First-principles data

* Bi2SbTe3 (P3m1): PBE+D3 computed highest occupied to lowest unoccupied eigenvalue gap 0.104 eV
* tetragonal K$_2$Se (I4/mmm), P$_\text{Se}$ center, 1-in-8 doping, with +1.5% equibiaxial strain parallel to (001): HSE06@PBE computed highest occupied to lowest unoccupied eigenvalue gap 1.258 eV, net spin magnetisation per cell 1 Bohr magnetons, maximum spin magnetic moment on a single atom 0.265 Bohr magnetons
* rhombohedral ordered Sn$_{0.25}$Ge$_{0.125}$Si$_{0.625}$ (R3m): DFT-PBE computed highest occupied to lowest unoccupied eigenvalue gap 0.000 eV
* monoclinic ordered Ta$_{0.25}$Nb$_{0.75}$P (C2), neutral Vac$_\text{Nb}$ center (site 2 of 2), simulation box of 32 atoms: DFT-PBEsol (remark: doubtful) computed highest occupied to lowest unoccupied eigenvalue gap 0.000 eV
* alpha-Al$_2$O$_3$, W$_\text{Al}$ center, site fraction 1/16: DFT-PBE (remark: doubtful) computed highest occupied to lowest unoccupied eigenvalue gap 1.719 eV
* beta-MoSi$_2$: TPSS computed highest occupied to lowest unoccupied eigenvalue gap 0.101 eV
* trigonal ordered Sn$_{0.125}$Ge$_{0.875}$ (P3m1): HSEsol (remark: doubtful: the step to a band edge, which was taken from another method's bands, may not hold here) computed highest occupied to lowest unoccupied eigenvalue gap 0.000 eV
* monoclinic Ga$_6$P$_3$AsSb$_2$ (Pm), Si$_\text{P}$ center (site 2 of 3), site fraction 1/6: PBE+D3(BJ) computed highest occupied to lowest unoccupied eigenvalue gap 0.000 eV
* monoclinic Ta$_2$Nb$_2$AsP$_3$ (Cm), neutral As$_\text{P}$ center (site 2 of 3), simulation box of 24 atoms: DFT-r2SCAN computed highest occupied to lowest unoccupied eigenvalue gap 0.000 eV
* trigonal Cd$_3$Hg$_3$S$_5$Se (P3m1), Al$_\text{Hg}$ center (site 2 of 3), site fraction 1/9: DFT (LDA) computed highest occupied to lowest unoccupied eigenvalue gap 0.000 eV
* trigonal Zn$_6$SeS$_2$Te$_3$ (P31m), Ga$_\text{Zn}$ center (next to 2 S, 1 Se and 1 Te), site fraction 1/18: DFT-r2SCAN (remark: doubtful: the moment doesn't fit the electron count, so bands are partly filled on this k-mesh) computed highest occupied to lowest unoccupied eigenvalue gap 0.000 eV
* trigonal WMoSe$_3$Te (P3m1), neutral W$_\text{Te}$ center (next to 3 Mo), simulation box of 36 atoms: rev-vdW-DF2 (remark: doubtful: the moment doesn't fit the electron count, so bands are partly filled on this k-mesh) computed highest occupied to lowest unoccupied eigenvalue gap 0.000 eV
* marcasite-type RuAs$_2$, neutral N$_\text{i}$ center, simulation box of 24 atoms: rSCAN computed highest occupied to lowest unoccupied eigenvalue gap 0.000 eV
* hexagonal NaMo$_3$S$_3$ (P6$_3$/m), Cd$_\text{Na}$ center, site fraction 1/4: AM05 computed highest occupied to lowest unoccupied eigenvalue gap 0.000 eV
* tetragonal La$_2$Sb$_2$TeS (P4/nmm), Se$_\text{S}$ center, site fraction 1/4: DFT-PBE computed highest occupied to lowest unoccupied eigenvalue gap 0.039 eV
* orthorhombic In$_3$GaPAs$_3$ (Pmm2): DFT-PBEsol computed highest occupied to lowest unoccupied eigenvalue gap 0.033 eV
* trigonal ordered Hf$_{0.5}$Ti$_{0.5}$S$_2$ (P$\bar{3}$m1): PBE+D3(BJ) computed highest occupied to lowest unoccupied eigenvalue gap 0.128 eV
* orthorhombic W$_2$MoSi$_6$ (C222): PW91 computed highest occupied to lowest unoccupied eigenvalue gap 0.000 eV
* SnBiSbTe4, Al substituting for Sn in a sheet, 1 in 4: DFT-PBE (remark: doubtful: the moment doesn't fit the electron count, so bands are partly filled on this k-mesh) computed highest occupied to lowest unoccupied eigenvalue gap 0.000 eV
* YScAuGa (P-43m), La substituting for Y, 1 in 8: PW91 computed highest occupied to lowest unoccupied eigenvalue gap 0.000 eV
* trigonal InGa$_2$PAs$_2$ (P3m1), Mg$_\text{Ga}$ center (next to 1 As and 3 P), site fraction 1/8: DFT-PBE computed highest occupied to lowest unoccupied eigenvalue gap 0.000 eV
* monoclinic TaAs$_2$ (C2/m): revPBE computed highest occupied to lowest unoccupied eigenvalue gap 0.000 eV
* CdO (Fm-3m), neutral H interstitial, 32-atom cell: revTPSS computed highest occupied to lowest unoccupied eigenvalue gap 0.000 eV
* tetragonal MnFe$_2$O$_4$ (I4$_1$/amd), Cr$_\text{Fe}$ center, site fraction 1/8: DFT-PBE computed highest occupied to lowest unoccupied eigenvalue gap 0.000 eV
* hexagonal WMoS$_2$Se$_2$ (P$\bar{6}$m2), neutral Vac$_\text{Mo}$ center, simulation box of 24 atoms: vdW-DF-cx (remark: doubtful: the moment doesn't fit the electron count, so bands are partly filled on this k-mesh) computed highest occupied to lowest unoccupied eigenvalue gap 0.000 eV
* hexagonal K$_2$Hg$_2$BiSb (P$\bar{6}$m2), neutral Bi$_\text{Sb}$ center, simulation box of 24 atoms: HSE06+D3(BJ) computed highest occupied to lowest unoccupied eigenvalue gap 0.032 eV
* MoSe$_2$, P$_\text{Se}$ center in a sheet, x_P = 7.14%: PBE0@PBE computed highest occupied to lowest unoccupied eigenvalue gap 1.074 eV
* triclinic ordered Si$_{0.625}$Ge$_{0.375}$ (P1): DFT-PBEsol computed highest occupied to lowest unoccupied eigenvalue gap 0.168 eV
* ZrSnS$_2$Se$_2$, neutral S$_\text{Se}$ center in a sheet, simulation box of 36 atoms: DFT-PBEsol computed highest occupied to lowest unoccupied eigenvalue gap 0.036 eV
* Ga5AlAs6 (P3m1), neutral As-on-Ga antisite (site 5 of 5), 36-atom cell: DFT-PBE computed highest occupied to lowest unoccupied eigenvalue gap 0.099 eV
* monoclinic Ga$_3$AlAs$_3$Sb (Pm), Cd$_\text{Al}$ center, site fraction 1/4: DFT-PBE computed highest occupied to lowest unoccupied eigenvalue gap 0.000 eV
* rhombohedral CdHgSTe (R3m): PBE+D3 computed highest occupied to lowest unoccupied eigenvalue gap 0.000 eV